DFT results

- reaction Rh(CH2CHCH2)(CO)2* → Rh(CH2CHCH2)(CO)* + CO* on Si-terminated MnP-type RhSi(011) (axes b < a < c) precovered with 7.6 CH3 per nm², 1.58 nm² cell: r²SCAN+rVV10//rev-vdW-DF2 (remark: the same calculation in rev-vdW-DF2 missed its lab check on clean surfaces' barriers; the barrier may be far too high, as the path may not begin at the reactant's lowest pose; the layer rearranges into a higher form than its reference, and a lower one may exist; the search may have missed a lower arrangement of the layer; the clean surface's value is doubtful) change in transition-state energy from the clean surface, with both energies relative to the gas 2.42 eV
- SiCl4* → SiCl3* + Cl* over Si-terminated CoSi2(111) in the presence of 0.7 iPr-DAD per nm², 1.49 nm² cell, iPr-dad: 1,4-diisopropyl-1,4-diazabutadiene: rev-vdW-DF2 (remark: this method missed its lab check on clean surfaces' barriers; the clean surface's cell may differ in width; it binds differently on the clean surface) change in transition-state energy from the clean surface, with both energies relative to the gas -0.25 eV
- the reaction NiCp2* → Ni(Cp)* + (Cp)* on Ni/Si-terminated NiSi(111) precovered with 5.2 Cl per nm², 1.54 nm² cell: r²SCAN+rVV10//rev-vdW-DF2 (remark: the same calculation in rev-vdW-DF2 missed its lab check on clean surfaces' barriers; the layer rearranges into a higher form than its reference, and a lower one may exist; the search may have missed a lower arrangement of the layer; DFT didn't follow the whole path; the clean surface's value is doubtful) change in transition-state energy from the clean surface, with both energies relative to the gas 0.86 eV
- reaction Mo(CH3C(O)CC(CH3)O)(acac)* → Mo(acac)* + CH3C(O)CC(CH3)O* on Mo(110) precovered with 11.4 O per nm², 1.75 nm² cell, acac: acetylacetonate: rev-vdW-DF2 (remark: this method missed its lab check on clean surfaces' barriers; the layer has a lower arrangement that the search missed; the layer rearranges into a higher form than its reference, and a lower one may exist; the barrier may be too low, as DFT didn't follow the whole path; the clean surface was searched harder than the layer; the clean surface's cell may differ in width) change in transition-state energy from the clean surface, with both energies relative to the gas 3.71 eV
- the reaction SiH3CH3* → CH3* + SiH3* on Si-terminated tetragonal WSi2(112) precovered with 16.9 F per nm², 1.24 nm² cell: optB88-vdW//rev-vdW-DF2 (remark: the same calculation in rev-vdW-DF2 missed its lab check on clean surfaces' barriers; the layer has a lower arrangement that the search missed; the barrier may be too high, as the path starts above the reactants' lowest state; the surface itself rearranges; counts from the reactant's rearranged layer; the top may be too high, as its layer is in a higher form than the reactant's; may include a further rebuilding of the surface; only an estimate, as no saddle converged; it binds differently on the clean surface) change in transition-state energy from the clean surface, with both energies relative to the gas 4.35 eV
- the reaction Ru(C6H6)* → Ru* + C6H6* on Al-terminated RuAl(100) precovered with 9.3 Al per nm², 1.07 nm² cell: optB88-vdW//rev-vdW-DF2 (remark: the same calculation in rev-vdW-DF2 missed its lab check on clean surfaces' barriers; only an estimate, as no saddle converged; it binds differently on the clean surface; the clean surface's value is doubtful) change in transition-state energy from the clean surface, with both energies relative to the gas -1.83 eV
- reaction TiCpCl3* → TiCpCl2* + Cl* on Si-terminated C54-TiSi2(111) precovered with 5.1 I per nm², 1.36 nm² cell: RPBE//rev-vdW-DF2 (remark: it binds differently on the clean surface) change in transition-state energy from the clean surface, with both energies relative to the gas -0.22 eV
- N2H4* → 2 NH2* step on the Ru(10-15) surface at an EtCp precoverage of 1.8 per nm², 1.69 nm² cell: r²SCAN+rVV10//rev-vdW-DF2 (remark: the same calculation in rev-vdW-DF2 missed its lab check on clean surfaces' barriers; the clean surface's cell may differ in width) change in transition-state energy from the clean surface, with both energies relative to the gas 0.50 eV
- elementary step SiH3Cl* → SiH2Cl* + H* on TaSi2(10-12) (Si termination) with CH3 pre-adsorbed at 7.9 per nm², 1.53 nm² cell: optB88-vdW//rev-vdW-DF2 (remark: the same calculation in rev-vdW-DF2 missed its lab check on clean surfaces' barriers; the layer has a lower arrangement that the search missed; the surface itself rearranges) change in transition-state energy from the clean surface, with both energies relative to the gas 0.61 eV
- the reaction N2H4* → 2 NH2* on Ir(211) precovered with 1.6 acac per nm², 1.82 nm² cell, acac: acetylacetonate: RPBE//rev-vdW-DF2 (remark: the layer has a lower arrangement that the search missed; the layer rearranges into a higher form than its reference, and a lower one may exist; the search may have missed a lower arrangement of the layer; the clean surface's cell may differ in width) change in transition-state energy from the clean surface, with both energies relative to the gas -0.12 eV
- reaction Sc(N(CH3)2)3* → Sc(CH3NCH2)(N(CH3)2)2* + H* on Al/Sc-terminated Al3Sc(111) precovered with 6.9 CH3 per nm², 2.03 nm² cell: rev-vdW-DF2 (remark: this method missed its lab check on clean surfaces' barriers; it binds differently on the clean surface) change in transition-state energy from the clean surface, with both energies relative to the gas 2.09 eV
- elementary step SiHCl3* → SiHCl2* + Cl* on Mo3Si(110) (Si termination) with PF3 pre-adsorbed at 3.7 per nm², 1.35 nm² cell: RPBE//rev-vdW-DF2 (remark: a lower path, on which other bonds change too, may exist; it binds differently on the clean surface; the clean surface's value is doubtful) change in transition-state energy from the clean surface, with both energies relative to the gas 1.24 eV
- the reaction Si3H8* → SiH3SiH2* + SiH3* on Co/Si-terminated CoSi(100) precovered with 1.9 (EtCp) per nm², 1.56 nm² cell: optB88-vdW//rev-vdW-DF2 (remark: the same calculation in rev-vdW-DF2 missed its lab check on clean surfaces' barriers; the clean surface's cell may differ in width) change in transition-state energy from the clean surface, with both energies relative to the gas 0.53 eV
- decomposition of adsorbed AlH(CH3)2 to adsorbed Al(CH3)2 and adsorbed H on aluminum-terminated θ-CuAl2(001) with 6.8 preadsorbed iodine atoms per square nanometer, 1.46 nm² cell: r²SCAN+rVV10//rev-vdW-DF2 (remark: the same calculation in rev-vdW-DF2 missed its lab check on clean surfaces' barriers; the surface itself rearranges; the layer rearranges into a higher form than its reference, and a lower one may exist; it binds differently on the clean surface) change in transition-state energy from the clean surface, with both energies relative to the gas 0.79 eV
- the reaction O2* → 2 O* on Rh(211) precovered with 1.7 acac per nm², 1.78 nm² cell, acac: acetylacetonate: RPBE//rev-vdW-DF2 (remark: the clean surface's value is doubtful; the clean surface's cell may differ in width) change in transition-state energy from the clean surface, with both energies relative to the gas -0.05 eV
- reaction Ni(CH2CHCH2)(Cp)* → Ni(CH2CHCH)(Cp)* + H* on Ni-terminated δ-Ni2Si(100) (axes b < a < c) precovered with 22.9 Ni per nm², 1.05 nm² cell: optB88-vdW//rev-vdW-DF2 (remark: the same calculation in rev-vdW-DF2 missed its lab check on clean surfaces' barriers; the barrier may be too high, as the path starts above the reactants' lowest state; the program warned about an electronic state; it binds differently on the clean surface) change in transition-state energy from the clean surface, with both energies relative to the gas -0.74 eV
- the reaction Al(CH3)2Cl* → Al(CH3)Cl* + CH3* on Al-terminated γ-TiAl(110) precovered with 4.4 N(CH3)2 per nm², 1.37 nm² cell: optB88-vdW//rev-vdW-DF2 (remark: the same calculation in rev-vdW-DF2 missed its lab check on clean surfaces' barriers; it binds differently on the clean surface) change in transition-state energy from the clean surface, with both energies relative to the gas 1.78 eV
- the reaction Si2H6* → SiH3SiH2* + H* on Si-terminated NiSi2(111) precovered with 7.8 CO per nm², 1.15 nm² cell: r²SCAN+rVV10//rev-vdW-DF2 (remark: the same calculation in rev-vdW-DF2 missed its lab check on clean surfaces' barriers; the layer has a lower arrangement that the search missed; the surface itself rearranges; counts from the reactant's rearranged layer; the top may be too high, as its layer is in a higher form than the reactant's; the layer is metastable; only an estimate, as no saddle converged) change in transition-state energy from the clean surface, with both energies relative to the gas -0.07 eV
- dissociation of adsorbed SiH3Cl into adsorbed SiH2Cl and H on F-covered, Si-terminated tetragonal MoSi2(112) (16.9 F nm⁻²), 1.24 nm² cell: r²SCAN+rVV10//rev-vdW-DF2 (remark: the same calculation in rev-vdW-DF2 missed its lab check on clean surfaces' barriers; the layer has a lower arrangement that the search missed; the surface itself rearranges; the layer rearranges into a higher form than its reference, and a lower one may exist; may include a further rebuilding of the surface; it binds differently on the clean surface) change in transition-state energy from the clean surface, with both energies relative to the gas 1.29 eV
- H2* + F* → HF* + H* on Al/Rh-terminated RhAl(110) with a F precoverage of 9.9 per nm², 1.01 nm² cell: r²SCAN+rVV10//rev-vdW-DF2 (remark: the same calculation in rev-vdW-DF2 missed its lab check on clean surfaces' barriers; the layer has a lower arrangement that the search missed; the barrier may be too high, as the path starts above the reactants' lowest state; the surface itself rearranges; the search may have missed a lower arrangement of the layer; may include a further rebuilding of the surface; only an estimate, as no saddle converged; the clean surface's value is doubtful; it binds differently on the clean surface) change in transition-state energy from the clean surface, with both energies relative to the gas 0.18 eV
- cleavage of Si2Cl6* to 2 SiCl3* on Si-terminated NbSi2(10-12) at 6.5 CH3 nm⁻² precoverage, 1.53 nm² cell: rev-vdW-DF2 (remark: this method missed its lab check on clean surfaces' barriers; the surface itself rearranges; the layer rearranges into a higher form than its reference, and a lower one may exist; may include a further rebuilding of the surface; the clean surface's value is doubtful; further bonds break past the saddle; it binds differently on the clean surface) change in transition-state energy from the clean surface, with both energies relative to the gas 1.49 eV
- the reaction Pt(CH3)3(Cp)* → Pt(CH2)(CH3)2(Cp)* + H* on Si-terminated PtSi(011) (axes b < a < c) precovered with 3.8 N(CH3)2 per nm², 1.58 nm² cell: RPBE//rev-vdW-DF2 (remark: it binds differently on the clean surface) change in transition-state energy from the clean surface, with both energies relative to the gas 1.05 eV